bare monoclinic HfO2(-111), S atom (bonded to 2 C, and to Hf of the surface) of intact adsorbed thiophene, coverage 0.76 per nm² by r2SCAN ΔSCF on r2SCAN+rVV10 geometries (remark: its lab check passed, but had no case like this) -> S 2p3/2 binding energy (referenced to the vacuum level of the adsorbate-free surface, calibrated to one measured line) 169.71 eV